HSE06 fit to orders, Monte Carlo predicts that Cu2Mo3O12 (space group R-3c, #167) (transition: Curie) has a T_C (HSE06, energy mapping) of 30 K.